## SrCd2As2 in P-3m1, No. 164
r2SCAN+rVV10, averaged at 300 K results
⟨m_h*⟩: 0.36 mₑ

## Ni3TlIn2 in P6/mmm
DFT-r2SCAN results
ρ_ph(300 K) along the most conductive axis: 3.82 μΩ cm
ρ_max/ρ_min over crystal directions: 6.73
electrical resistivity due to phonon scattering at 77 K, calculated with Ziman's formula and the r2SCAN functional: 1.50 μΩ cm
phonon-limited (1/ρ)(dρ/dT) at room temperature from r2SCAN: 0.36 % per K
Drude relaxation time at room temperature (r2SCAN): 21.5 fs
plasma energy ħω_p (r2SCAN): 5.07 eV

## BiHg2F5 in Pmc21, No. 26
DFT-r2SCAN results
theoretical density: 7.83 g/cc
atomization energy per atom: 2.89 eV atom⁻¹

## La3AgSiS7 in P63, No. 173
DFT-r2SCAN results
electronic contribution to the dielectric constant from r2SCAN: 6.50

## Mg2PBr in P3m1, No. 156
r2SCAN+rVV10 results
calculated minimum direct band gap: 2.43 eV

## Li3CoF6 in Pna21, No. 33
r2SCAN+U results
formation energy from the elements: -2.8 eV atom⁻¹

## Na2Sn2O3 in Pmn21, No. 31
DFT-r2SCAN results
maximum eigenvalue of the hole effective-mass tensor: 3.13 mₑ
vertical energy spacing from the valence band edge to the next band below: 1.62 eV
minimum energy separation to the next conduction band for states near the CBM: 0.00 eV
minimum energy spacing between the highest and second-highest valence bands near the band edge: 1.39 eV
averaged effective mass of the heavier carrier type (electron or hole): 0.61 mₑ

## CsSb2F7 in Fmm2, No. 42
DD-r2SCANH with spin-orbit coupling results
energy by which the lowest direct gap exceeds the band gap with the DD-r2SCANH functional: 0.13 eV

## Ba2HfGeO6 in Fm-3m
DFT-r2SCAN results
net magnetic moment μ: 0.0 μB per atom

## LaNiN in P42/mmc, No. 131
linear response in PBEsol results
electron-phonon interaction constant λ: 0.40

## NaMo2S4 in Pnnm
r2SCAN, for the best-conducting or the mean polarisation results
remark: above a zero of ε1 at 0.88 eV that is too damped to count
first plasmon energy E_p (best-conducting or mean polarisation): 3.37 eV

## Li2Ca3AgPb3 in P-6m2, No. 187
DFT-r2SCAN results
theoretical density: 6.15 g/cc
energy relative to the most stable decomposition products: 10 meV atom⁻¹
atomization energy per atom: 2.85 eV atom⁻¹
DOS at E_F: 0.18 per eV per atom